Computed values

crystal, space group, system, method, remark, result
rhombohedral Bi2Te3, "R-3m, no. 166", ruthenium substituting for bismuth, r²SCAN+rVV10 with HSE06 band edges, "spin-orbit coupling matters here, and is left out; less sure for a partly filled d or f shell; a charge may not be stable; this method missed its lab check", (+1/0) CTL above the VBM 0.13 eV; (+1/0) CTL below the CBM 0.71 eV; (0/-1) CTL above the VBM 0.35 eV; (0/-1) CTL below the CBM 0.49 eV
"S at the Se site of monolayer GeSe in its puckered, phosphorene-type phase (free-standing)", -, -, r²SCAN+rVV10, the same atoms are lower as another defect; an unsure charge correction; such values missed their lab check, (0/-2) CTL above the VBM 2.12 eV; (0/-2) CTL below the CBM -0.51 eV; position of the 0/-2 defect transition level relative to E_vac -2.87 eV
diamond cubic Si, -, "pair made of substitutional zinc and the copper interstitial, spin magnetic moments of 2 and 1 μB in charge states +1 and 0, respectively", HISS, the spin is unsure; this method missed its lab check, (+1/0) CTL above the VBM 0.16 eV; (+1/0) CTL below the CBM 1.26 eV
zinc blende GaP, -, "gallium self-interstitial, spin magnetic moments of 0 and 1 μB in charge states +3 and +2, respectively", HISS, this method missed its lab check, (+3/+2) CTL above the VBM 0.46 eV; (+3/+2) CTL below the CBM 2.08 eV
ordered Mg0.5Zn0.5O, "Pmc21, no. 26", "boron substituting for zinc, ordered phase of the alloy", HSE06 + a hydrogenic model with r²SCAN's band mass, the host's gap may be too narrow; this method missed its lab check, (+1/0) CTL above the VBM 3.78 eV; (+1/0) CTL below the CBM 0.08 eV
β-Si3N4, -, "pair made of carbon substituting for silicon and a nitrogen monovacancy, N site type: 3 × Si at mean 1.73 Å, spin polarization 1 μB at q = +2 and 0 μB at q = +1", r²SCAN, one charge is never the lowest (negative U); one charge would lose its carrier to a band; this method missed its lab check, (+2/+1) CTL above the VBM -0.17 eV; (+2/+1) CTL below the CBM 5.15 eV
c-In2O3, -, "pair made of germanium substituting for indium and nitrogen substituting for oxygen, global-minimum configuration found for each charge state", HSE06, its two charges lie on unlike sites or axes; not checked against measurements, (+3/0) CTL above the VBM 1.56 eV
HfSiO4, "I41/amd, no. 141", "iron substituting for hafnium, spin magnetic moments of 6 and 5 μB in charge states 0 and -1, respectively", DD-r²SCAN, the spin is unsure, (0/-1) CTL above the VBM 1.39 eV; (0/-1) CTL below the CBM 7.20 eV